When rhodium substituting for yttrium in A-type yttrium oxide (P-3m1) (substituted fraction x = 1/12) is calculated with r²SCAN, the substitutional energy is 8.63 eV.

When a neutral gold-site vacancy in tetragonal ZrAuGa2 (P4/mmm) (relative to the pure elements, supercell of 32 atoms) is calculated with GGA-PBEsol, the E_form is 1.62 eV.

When Ta substituting for Pt in CoPt3 (Pm-3m) (1 in 24) is calculated with HSE (remark: doubtful), the total spin moment per cell is 24.07 Bohr magnetons.

When Bi substituting for S in In2S3 (R-3c) (1 in 18) is calculated with LDA (remark: doubtful), the total spin moment per cell is 0.001 Bohr magnetons and the largest atomic spin magnetic moment is 0.000 Bohr magnetons.

When a neutral vanadium antisite on the magnesium site in monoclinic Mg2VO3 (C2/m) (supercell size: 48 atoms) is calculated with HSE (remark: doubtful: the run may have ended in a false, metastable or unconverged electronic or spin state), the calculated widest DOS gap near the Fermi level EF is 2.990 eV, the calculated occupied-unoccupied gap is 2.990 eV and the total spin moment per cell is 1 Bohr magnetons.

When selenium substituting for phosphorus in orthorhombic Al4PAsSb2 (Amm2) (substituted fraction x = 1/4) is calculated with GGA-PBEsol (remark: doubtful), the total spin moment per cell is 0.109 Bohr magnetons and the largest atomic spin magnetic moment is 0.014 Bohr magnetons.

When tetragonal Ti3FeIr2 (P4/mmm) is calculated with GGA-PBEsol, the N(E) within ~0.2 eV of EF is 0.772 states/eV per atom, the G_Hill is 90.24 GPa, the VRH-averaged elastic modulus E is 239.8 GPa, the C11 is 411.3 GPa, the C12 is 125.4 GPa and the C13 is 171.5 GPa.

We ran r²SCAN on the (111) cubic WMo surface (Fd-3m) (3.6 Å thick film) and found that its surface energy γ is 3.69 J m-2.

We ran r²SCAN+SOC on lead substituting for arsenic in triclinic Pd3As (P1) (substituted fraction x = 1/8) (remark: doubtful: it includes the strain energy of another functional's geometry) and found that its substitutional energy is 1.01 eV.

When the (11-20) hexagonal calcium nitride chloride surface (P6_3/mmc) (7.2 Å thick film) is calculated with GGA-PBEsol, the calculated lowest direct band-gap energy E_dir is 1.388 eV.

We ran GGA-PBEsol on hexagonal Ti2SnN (P6_3/mmc) and found that its N(E) within ~0.4 eV of EF is 0.646 states/eV per atom.

When tetragonal Na2TlPS4 (I-42m) is calculated with HISS+SOC, the calculated electronic band gap is 3.76 eV.